zinc on the silicon site near the interface of a-SiO2 on a-InGaZnO4, a-SiO2 side, 2.1 Å from interface 2, site with 4 O nearest neighbors by r²SCAN (remark: one site in one model; includes a wider rearrangement of the stack; involves a charge at which the stack's own anions bond to each other; not converged with the cell's size; the same calculation in HSE06 missed its lab check) -> ε(0/-2) − E_VBM, a-InGaZnO4 0.94 eV
bare tetragonal SrTiO3(001), SrO-ended, ordered monolayer of the sulfonic acid C18H38O3S (R-SO3H → RSO3* + H*, R = octadecyl, H* on a surface anion) by rev-vdW-DF2 (remark: this kind of calculation missed its lab check) -> packing density with the lowest energy per molecule among 2.2, 3.3 and 4.95 2.20 molecules/nm²
WSi2 (C11b), (114)[1-10] symmetric tilt GB, P on Si site, solute swapped for a Si atom 3.5 Å from the plane of the boundary, one per 0.82 nm² of boundary area by r²SCAN (remark: not checked against measurements) -> solute segregation energy, referenced to a substitutional site in bulk WSi2 (negative values favour segregation) -0.25 eV
aqueous-phase ligand substitution [La(C2H3O2)(H2O)8]²⁺ + C2H3O2⁻ → [La(C2H3O2)2(H2O)5]⁺ + 3 H2O, ligand, in any protonation state: acetate by r2SCAN-D4/SMD//B3LYP-D4 with no outer waters (remark: the same calculation in ωB97M-V/SMD missed its lab check; the method's mean absolute error on like measurements is 10.1 log units) -> log₁₀ K_bind (25 °C) 6.3
amorphous In-Ga-Zn oxide (In:Ga:Zn = 4:1:1), O atom (neighbours Zn at 1.96 Å (which has 4 O), In at 2.12 Å (5 O), In at 2.20 Å (6 O), In at 2.24 Å (5 O)), defect-free, quenched sample 5, rearranged to a lower form, 1 eV broadening, energy scale calibrated to ZnO's measured peak by r2SCAN with half a core hole (remark: such values missed their lab check; a learned potential made the glass) -> oxygen K-edge XAS onset (0.25 Mb cross-section threshold) 531.90 eV, O K-edge XAS centroid (528–548 eV) 538.37 eV, E_peak (O K-edge XAS, peak 1 of 2) 534.0 eV, E_peak (O K-edge XAS, 2nd of 2 peaks) 537.4 eV
a-In-Ga-O (cation ratio In:Ga = 2:1), O atom (bonded to 2 In and 2 Ga at 1.97 to 2.38 Å), quenched, defect-free, sample ID 8 by r2SCAN with semicore states (remark: such values missed their lab check; a learned potential made the glass) -> ¹⁷O NMR quadrupolar coupling parameter C_Q 3.14 MHz
amorphous mixed oxide of indium, gallium and zinc in the atomic proportions 1:3:2, O atom (bonded to 2 In and 1 Ga; 3.00 Å from the defect) at an O vacancy (charge +2; the missing O was bonded to 1 In and 2 Ga; nearest metals Ga at 2.4 Å, In at 2.5 Å, Ga at 2.5 Å, Zn at 2.9 Å and Zn at 3.3 Å) by r²SCAN (remark: such values missed their lab check; a learned potential made the glass) -> ¹⁷O NMR quadrupolar coupling parameter C_Q 6.04 MHz, asymmetry ηQ of the quadrupole coupling tensor 0.51
Ge(111)-H surface, reaction SiH3CH3(g) + H* → SiH2CH3* + H2(g) (exchange with a surface group; the two bonds swap partners) at a surface Ge atom, 1.25 nm² slab cell by HSE06-D3(BJ)//r2SCAN+rVV10 (remark: not checked against measurements) -> energy barrier measured from the adsorbed state 2.26 eV, apparent activation energy (TS relative to the separated reactants) 1.98 eV, reverse barrier from the adsorbed products 2.51 eV, overall activation energy, largest rise from any state to a later one, with desorption included 2.26 eV
rutile GeO2, Cr incorporated on the Ge sublattice (Cr_{Ge}), charge +1, spin 1/2, about D2h symmetry, nucleus: O with 1 Cr at 1.88 Å and 2 Ge at 1.91 Å, 1.88 Å from the atom with the most spin, mean of 2 alike by r2SCAN on HSE06 geometries -> ¹⁷O nuclear quadrupole coupling e²Qq/h 5.61 MHz, net spin within the atom's Voronoi cell -0.030 electrons
a single P adatom on Ru(10-10) by RPBE (remark: the same calculation in r2SCAN+rVV10 missed its lab check on barriers; the slab's magnetism may be an artefact) -> Ea for hopping along the fast-diffusion direction 0.628 eV, adatom migration barrier for hopping in the second most favorable direction 1.044 eV
β-Si3N4 in P63/m, C on Si's site, net spin 1 μB at charge +1 and 0 μB at charge 0 by HSE06 (remark: one vibration describes it poorly; from an extrapolated curve; such barriers missed their lab check, and real ones can be far lower) -> classical thermal barrier for hole capture from the 1D configuration-coordinate model, starting charge state 0 0.32 eV, activation barrier for capture of a hole at charge 0, Marcus model 0.18 eV
rhombohedral LaAlO3 in #167, Mg–vacancy complex (Mg_{Al}–v_{Al}), charge -2, atom: O with 1 O at 1.49 Å and 3 La at 2.32 to 3.21 Å, 1.6 Å from the defect by PBEsol ΔSCF on r2SCAN geometries (remark: such values missed their lab check) -> change in oxygen 1s binding energy from its perfect-crystal value 1.43 eV
wurtzite AlN in P63mc, Y on Al's site next to Zr on Al's site, charge 0, spin 1/2, about Cs symmetry, nucleus: Al with 4 N at 1.84 to 1.90 Å, 5.59 Å from the atom with the most spin, mean of 2 alike by r2SCAN on HSE06 geometries (remark: rough, as it's sensitive to the k-mesh; the isotropic part lacks core polarization) -> ²⁷Al Fermi contact coupling A_iso 4.35 MHz, b(²⁷Al) = (A∥ − A_iso)/2 0.26 MHz
substitutional hydrogen on an oxygen site, H_O, in amorphous indium hafnium zinc oxide (In:Hf:Zn = 3:1:2), charge state -1, H bonded to In (1.84 Å) and Zn (1.97 Å), closest O 2.39 Å away from H by r²SCAN (remark: a learned potential made the glass; this method's wavenumbers just missed their lab check) -> harmonic ν_max of H 1480 cm-1, H Bader charge -0.48 e
zircon-type HfSiO4, F–H complex (F_{O}–H_{i}), charge -1, spin 1/2, about C1 symmetry, nucleus: F with 1 Si at 1.98 Å, 1 H at 2.03 Å and 2 Hf at 2.25 to 2.26 Å, part of the defect, 2.26 Å from the atom with the most spin by HSE06 (remark: this charge is never the stable one; in a test radical the isotropic part was over 25% off the all-electron value) -> isotropic ¹⁹F hyperfine coupling constant 3.38 MHz, anisotropic ¹⁹F hyperfine constant b (A∥ = a + 2b) 18.6 MHz
a-In-Ga-O (cation ratio In:Ga = 1:2), O atom (bonded to 1 In and 2 Ga; 3.99 Å from the defect) (the lower in shift of 2 such) at an O vacancy holding two H (charge 0; as two H on metals; the missing O was bonded to 3 Ga; nearest metals Ga at 1.9 Å, Ga at 2.3 Å, Ga at 2.4 Å, Ga at 2.9 Å and Ga at 3.0 Å) by r²SCAN (remark: not checked against measurements; a learned potential made the glass; with the core hole its sign may differ) -> initial-state ΔBE(O 1s) vs. the O mean in the defect-free film 0.07 eV, initial-state O 1s core-level shift (CLS) from the same atom's binding energy in the pristine structure 0.04 eV
amorphous mixed oxide of indium, gallium and zinc in the atomic proportions 2:1:3, O atom (of a hydroxyl; neighbours Zn at 1.93 Å (which has 4 O), Zn at 2.08 Å (5 O), Zn at 2.14 Å (5 O); H at 0.976 Å; 0.98 Å from the defect) at interstitial H (charge -1; as a hydroxyl; nearest metals Zn at 2.3 Å, Zn at 2.4 Å, Zn at 2.5 Å, Zn at 2.6 Å and In at 2.8 Å) by HSE06 on r2SCAN geometries (remark: such values missed their lab check; a learned potential made the glass; metals trap two of the electrons, and in HSE06 such forms are almost never as stable as charge +1; includes a lasting rearrangement of the glass) -> ¹⁷O NMR quadrupolar coupling parameter C_Q -5.12 MHz, asymmetry ηQ of the quadrupole coupling tensor 0.39
OH adsorbed on fluorinated bixbyite Y2O3(111) with 9.3 F per nm², intact molecule, surface coverage 0.52 nm^-2 by r2SCAN+rVV10 (remark: a self-trapped state could be lower; the gap nearly closes, so it's sensitive to the cell and method; one of several forms of this termination; a bond of the surface opens) -> Q_Bader(adsorbate), net -0.78 e, vacuum-level change caused by the adsorbate 0.93 eV, absolute net spin population of the adsorbate from Hirshfeld analysis 0.00 μ_B
Si(100) 2×1 with both atoms of every dimer bearing one Br, etch step (*Si)2(*SiBr)SiBr + F(g) → (*Si)2SiBrF + *SiBr• (F• breaking the Si-Si dimer bond), lateral cell area of 1.18 nm² by r2SCAN+rVV10 (remark: its electronic state is in doubt; other bonds change too; the etchant has already bound at the start; the saddle may be that of another motion) -> difference in zero-point vibrational energy between the transition state and the separated reactants 0.02 eV
cubic InAl3As4 in #215, Te incorporated on the As sublattice (Te_{As}), ordered alloy by DD-RSH-CAM -> nearest-neighbour Te–Al distance, charge state -1 2.66 Å, Δr(Te) from the lattice site, q = -1 0.33 Å
one Pb atom on free-standing single-layer 1H-MoS2 with a lone substitutional Nb on one Mo position by r2SCAN+rVV10 (remark: this method missed its lab check) -> E_sheet + E_free atom − E_sheet+atom at the most stable site 2.61 eV, ΔETS for atom permeation, referenced to the gas-phase atom 5.26 eV, energy change on moving one Pb atom from the bulk to its most stable site 0.50 eV, formation energy of the pass-through transition state, referenced to bulk Pb 8.36 eV, most favorable site energy, adatom on the perfect sheet as reference -1.49 eV, transition-state energy of through-layer migration, adatom on the pristine layer as reference 6.38 eV
TaBr5 adsorbate on Si-terminated TaSi2(10-12) bearing 6.5 Br atoms nm⁻², simulation cell of 1.53 nm² in the surface plane by rev-vdW-DF2 (remark: this method missed its lab check on clean surfaces; an adsorbed state may be short-lived; the clean surface was searched harder than the layer; it binds differently on the clean surface) -> adsorption energy relative to that on the clean surface (positive = destabilized) 1.69 eV
α-Al2O3 in R-3c, La on Al's site next to interstitial H, in its lowest form at each charge by DD-r2SCAN (remark: not checked against measurements) -> Ω_rel for q = +1 with EF at the valence-band maximum 20.8 Å3, Ω_rel for q = +1 with EF at the conduction-band minimum 28.9 Å3, slope of defect formation energy vs. (001) biaxial tensile strain, charge state +1, Fermi level at VBM -610 meV/%, rate of change of the formation energy with uniaxial-stress tensile strain along [100], q = +1, Fermi energy at the valence band edge, lowest value over orientations -228 meV/%, max. dE_f/dε over orientations (uniaxial stress ∥ [100], tensile ε > 0, q = +1, EF = E_VBM) -192 meV/%
bare NiSi (010) substrate (Pnma axes, b < a, c), C atom (in C6H18N3Sn; bonded to 3 H and N; one of 6 alike) of reacted Sn(NMe2)4 (split into C6H18N3Sn (on Ni and Si) and C2H6N (on Si)), adsorption density 0.44 nm⁻² by PBEsol ΔSCF on r2SCAN+rVV10 geometries (remark: its lab check passed, but had no case like this; the thin slab distorts; the surface is metastable, as it has a lower form; other products may be lower) -> BE(C 1s) relative to the Fermi edge with single-line experimental calibration 285.54 eV
a bilayer of GaSe-type GaInS2 (S-Ga-In-S from the bottom) on HfSe2 in AbC CbbC stacking, sites lettered from the bottom, anions in capitals, strained to a common lattice by optB86b-vdW (remark: not checked against measurements) -> potential step (top vacuum minus bottom vacuum) -224.7 mV
bare Au(111), ordered monolayer of the carboxylic acid C8H8O2 (R-COOH → RCOO* + ½ H2, R = benzyl), 4.58 molecules per nm², 2 per cell by optB88-vdW on rev-vdW-DF2 geometries (remark: not checked against measurements; without the herringbone reconstruction) -> energy change per molecule on reaction of the gas with the uncoated surface (negative if energy is released) -0.35 eV
fluorinated wurtzite ZnO(0001) with 5.6 bridging F per nm², etch step *ZnF2 + *O + HF(g) + HF(g) → *ZnF2-F + *O-H + HF(g), where F is shared with Zn and Zn (HF splitting its H-F bond over ZnF2 and O, with a second HF as the proton's relay), periodic slab with a lateral area of 1.08 nm² by r2SCAN+rVV10 (remark: not checked against measurements; a barrierless path may exist; a higher saddle may lie on the way; the polar slab has an unscreened field; the saddle covers only a later part of the step) -> activation energy Ea with respect to the adsorbed reactant state 0.38 eV, E(TS) − E(separated reactants) -1.61 eV
bare Ta(110) substrate, ordered monolayer of the thiol C7H8S (R-SH → RS* + ½ H2, R = benzyl), coverage 4.35 molecules nm⁻², 2 per surface cell by rev-vdW-DF2 (remark: a packing with broken molecules is lower, so the layer may not last) -> average number of bonds anchoring the adsorbate to the surface 3.5 per molecule, mean S_ads–Ta_surf bond length 2.58 Å
bixbyite In2O3, Hf–vacancy complex (Hf_{In}–v_{In}), charge -1, spin 1/2, on the In site with 6 O at a mean 2.18 Å and the In site with 6 O at a mean 2.19 Å, about C1 symmetry, nucleus: In with 6 O at 2.12 to 2.22 Å, 2.16 Å from the atom with the most spin by DD-PBE0 on HSE06 geometries (remark: this charge is never the stable one) -> indium-115 quadrupole coupling constant eQV_zz/h -103 MHz, net spin within the atom's Voronoi cell -0.006 electrons
Al(iPr-amd)Cl2(ads) → AlCl2(ads) + iPr-amd(ads) on NiAl(100) with Al termination, iPr-amd: N,N'-diisopropylacetamidinate by RPBE//rev-vdW-DF2 (remark: the barrier may be far too high, as the path may not begin at the reactant's lowest pose) -> forward activation barrier from the adsorbed reactant 0.15 eV, Ea,app (from the gas-phase reactant) 0.04 eV
tetragonal TiAlN2 in #141, Ar diffusing interstitially, resting state: Ar_N + kicked-out N by PBEsol on rescaled r2SCAN geometries (remark: not checked against measurements; the small cell strains the interstitial, raising its energy; the small cell strains the saddle, raising its energy; by separate channels that join only at a higher energy) -> migration energy Em within the (001) plane excluding ZPE 2.69 eV, Em in the (001) plane (incl. r2SCAN ZPE) 2.68 eV
amorphous mixed oxide of indium, gallium and zinc in the atomic proportions 1:1:2, O atom (bonded to 2 In and 1 Ga; to 1 In and 2 Ga without the defect; 3.15 Å from the defect) at an O vacancy (charge 0; the missing O was bonded to 1 In and 2 Zn; nearest metals Zn at 1.9 Å, Zn at 2.0 Å, Ga at 2.7 Å, In at 2.7 Å and Zn at 3.5 Å) by HSE06 on r2SCAN geometries (remark: such values missed their lab check; a learned potential made the glass) -> ¹⁷O NMR quadrupolar coupling parameter C_Q 4.40 MHz